formula; space group; case; method; average volume per atom [Å^3/atom]
SnCdS2; P4/mmm; -; PET-OMAD-S (machine-learned potential); 21.5
SnGe4S3Te2; #160; [1-100] axis strained uniaxially by -4.5%; rev-vdW-DF2; 23.9